First-principles data

| Formula | Symmetry | Case | Method | Remark | Result |
|---|---|---|---|---|---|
| Sr4Cr3O10 | I4/mmm | - | r²SCAN | not the ground state | maximum site-projected spin moment 1.816 μ_B |
| RuAl6Si2 | P-62m | - | MS1 | - | N(E) within ~0.2 eV of EF 0.287 states/eV per atom |
| tetragonal Y₄Rh₃Au intermetallic | #123 | - | BEEF-vdW | - | N(E) within ~0.4 eV of EF 0.573 states/eV per atom |
| Co₃PtNi₂ intermetallic | - | (001)-oriented film, thickness ≈ 10 Å, Cu substituted for the outermost Co | HSE06 | doubtful: the run may have ended in a false, metastable or unconverged electronic or spin state | N(E) within ~0.2 eV of EF 0.265 states/eV per atom; spin polarization P close to the Fermi level -0.16 %; maximum site-projected spin moment 2.155 μ_B |
| tetragonal Sn₂Pb₃S₄Se (100) surface | #107 | 8.3-Å-thick slab | HSE06 | - | valence band maximum below the vacuum level 4.6 eV |
| MnGa3 | Fmmm | - | HSE06 | - | volume per atom 17 Å3/atom |
| orthorhombic AlZn₂NO₂ | #36 | - | SOGGA | - | calculated largest spacing between adjacent energy levels near the Fermi level 1.726 eV; calculated E_LUMO − E_HOMO 1.726 eV |
| tetragonal Sc₃ZnAl₂ intermetallic | #123 | - | HISS | - | N(E) within ~0.2 eV of EF 0.376 states/eV per atom |
| monoclinic Y₄CoAg intermetallic | #15 | (010) face, 12.1-Å-thick slab | MACE-MPA-0 (machine-learned potential) | - | specific surface energy 0.6 J/m2 |
| Sr14CaMg | P4/mmm | - | HSE06 | - | N(E) within ~0.4 eV of EF 1.026 states/eV per atom |
| MgTiN2 | R-3m | (11-20) surface, 10.5 Å film | HSE06 | - | calculated direct band gap 1.634 eV |
| LaSbO4 | C2/c | (001) surface, 6.1 Å film | r²SCAN | - | valence band maximum below the vacuum level 5.8 eV |
| tetragonal yttrium zirconium nitride (YZr₄N₄) | #87 | - | r²SCAN+D3(BJ)-ATM | - | N(E) within ~0.2 eV of EF 0.327 states/eV per atom |
| monoclinic Hg₄CdZnSe₂Te₄ | #5 | - | PET-OMAD-S (machine-learned potential) | doubtful: it relaxed to a cell whose proportions differ from the given one's by over 8% | bulk modulus B 29 GPa |
| orthorhombic Nb₁₃Rh₃ intermetallic | #38 | Ag on the Rh site (Ag_Rh) (next to 12 Nb and 2 Rh), substitution level 1/6 | r²SCAN+SOC | - | N(E) within ~0.4 eV of EF 0.817 states/eV per atom |
| orthorhombic RuCs₂F₂I₃Br | #42 | - | r²SCAN | - | volume per atom 38 Å3/atom |
| CaPtGa₂ intermetallic | - | (010)-oriented film, thickness ≈ 10 Å, Eu substituted for the outermost Ca | GGA-PBEsol | - | average nearest-neighbor distance ⟨dNN⟩ 2.678 Å; vertical height h between the lowest and highest atoms 8.621 Å; distance from a substituent to the closest unsubstituted atom of the slab 3.068 Å |
| orthorhombic MoCoNi₂ intermetallic | #63 | (001) face, 8.3-Å-thick slab | HSE06 | - | N(E) within ~0.2 eV of EF 0.565 states/eV per atom |
| trigonal barium iron tantalum oxide (Ba₃FeTa₂O₉) | #164 | neutral Fe on the Ta site (Fe_Ta), 30-atom supercell, referenced to the pure elements | MS0 | doubtful: it includes the strain energy of another functional's geometry | energy of formation 4.7 eV |
| tetragonal calcium zirconium iron silicide (CaZrFe₄Si₄) | #123 | neutral Zr monovacancy (V_Zr), supercell size: 40 atoms | HSE06 | - | spin polarization P close to the Fermi level -20.54 %; maximum site-projected spin moment 1.455 μ_B |
| monoclinic ordered PbS₀.₇₅Te₀.₂₅ | #6 | Sb on the Pb site (Sb_Pb) (site 1 of 4), substitution level 1/16 | optB88-vdW | doubtful: it includes the strain energy of another functional's geometry | substitution energy E_sub 1.3 eV |
| Mg2YAs2 | - | (11-20) film, about 11 Å thick (on the ordered crystal's own axes), with Cd for the outermost Mg | r²SCAN | - | work function φ 4.1 eV |
| rhombohedral Hf₉Se₂S₁₆ | #160 | distant dopant pair | r²SCAN+D3(BJ) | - | E(pair) − E(isolated defects) -0.006 eV |
| tetragonal tantalum nitride (Ta₄N₅) | #87 | (100) face, 10.2-Å-thick slab | HSE06 | - | N(E) within ~0.2 eV of EF 0.189 states/eV per atom |
| tetragonal Hf₃FePt₁₂ intermetallic | #123 | Zr on the Hf site (Zr_Hf) (site 1 of 2), substitution level 1/6 | r²SCAN | - | N(E) within ~0.4 eV of EF 0.388 states/eV per atom; spin polarization P close to the Fermi level -24.64 %; M_tot per cell 10.25 μ_B; maximum site-projected spin moment 3.707 μ_B |
| Ni8Cu3 | C2/m | neutral Cu vacancy (next to 2 Cu and 10 Ni), 33-atom cell, Ni-rich | r²SCAN | - | energy of formation 1.7 eV |
| trigonal silver chromium titanium selenide (Ag₂Cr₂TiSe₆) | #162 | - | r²SCAN | - | net magnetic moment μ 0.5 μB/atom |
| hexagonal ZrNiAl intermetallic | #189 | - | r²SCAN | - | N(E) within ~0.4 eV of EF 0.502 states/eV per atom |
| TiNb2Mo6 | P-31m | - | r²SCAN | - | E_f -0.1 eV/atom |
| monoclinic Ga₆N₃P₂As | #6 | neutral N monovacancy (V_N) (site 1 of 3), supercell size: 24 atoms | r²SCAN+D3(BJ) | - | N(E) within ~0.4 eV of EF 0.113 states/eV per atom |
| rhombohedral TiNa₂TeO₆ (112̄0) surface | #148 | 5.4-Å-thick slab | r²SCAN+D3(BJ)-ATM | - | calculated bandgap energy 2.9 eV |
| monoclinic AlMg₂NaSeS₃ | #8 | - | GGA-PBEsol | - | volume per atom 23 Å3/atom |